Computed values

Q: What does r²SCAN with spin–orbit coupling give for n-type carriers in Cs4KLiGa2F12 (R-3m)?
A: The maximum power factor divided by relaxation time at room temperature is 2.9 ×10¹⁰ W/(m K² s), the maximum power factor divided by relaxation time at 600 K is 8.1 ×10¹⁰ W/(m K² s) and the maximum power factor divided by relaxation time at 900 K is 14 ×10¹⁰ W/(m K² s).

Task: estimate the HSE06 with spin–orbit coupling result for positive charge carriers (holes) in CaC2 (I4/mmm).
Answer: maximum power factor divided by relaxation time at room temperature 8.4 ×10¹⁰ W/(m K² s), maximum power factor divided by relaxation time at 600 K 22 ×10¹⁰ W/(m K² s) and maximum power factor divided by relaxation time at 900 K 38 ×10¹⁰ W/(m K² s)

Task: estimate the HSE06 with spin–orbit coupling result for positive charge carriers (holes) in AgMg2InSe4 (I-42m).
Answer: peak τ-scaled power factor σS²/τ at room temperature under the constraint abs(S) ≥ 100 μV K⁻¹ 10 ×10¹⁰ W/(m K² s)

Task: estimate the HSE06 with spin–orbit coupling result for positive charge carriers (holes) in BiInS3 (Pnma).
Answer: maximum power factor divided by relaxation time at room temperature 18 ×10¹⁰ W/(m K² s), maximum power factor divided by relaxation time at 600 K 36 ×10¹⁰ W/(m K² s) and maximum power factor divided by relaxation time at 900 K 46 ×10¹⁰ W/(m K² s)

Task: estimate the r²SCAN with spin–orbit coupling result for positive charge carriers (holes) in HfVO4F (C2/m) (remark: The holes are so heavy that they may hop rather than move in bands, which the calculation assumes).
Answer: maximum power factor divided by relaxation time at room temperature 10 ×10¹⁰ W/(m K² s), maximum power factor divided by relaxation time at 600 K 9.0 ×10¹⁰ W/(m K² s) and maximum power factor divided by relaxation time at 900 K 7.8 ×10¹⁰ W/(m K² s)

Task: estimate the HSE06 with spin–orbit coupling result for positive charge carriers (holes) in Cu2InGaTe4 (I-4).
Answer: maximum power factor divided by relaxation time at room temperature 5.0 ×10¹⁰ W/(m K² s), maximum power factor divided by relaxation time at 600 K 15 ×10¹⁰ W/(m K² s) and maximum power factor divided by relaxation time at 900 K 32 ×10¹⁰ W/(m K² s)

Task: estimate the HSE06 with spin–orbit coupling result for n-type carriers in Ba3SrTa2O9 (P-3m1).
Answer: maximum power factor divided by relaxation time at room temperature 20 ×10¹⁰ W/(m K² s), maximum power factor divided by relaxation time at 600 K 50 ×10¹⁰ W/(m K² s) and maximum power factor divided by relaxation time at 900 K 72 ×10¹⁰ W/(m K² s)

Task: estimate the HSE06 with spin–orbit coupling result for holes in MgZn2F6 (P-31m).
Answer: maximum power factor divided by relaxation time at room temperature 18 ×10¹⁰ W/(m K² s), maximum power factor divided by relaxation time at 600 K 32 ×10¹⁰ W/(m K² s) and maximum power factor divided by relaxation time at 900 K 37 ×10¹⁰ W/(m K² s)